First-principles data

crystal; symmetry; case; method; volume [Å³/atom]
CHI3; P63; at 3 GPa; rVV10; 24.9
trigonal Al2Bi2Se5; P-3m1, #164; -; r²SCAN+rVV10; 24.5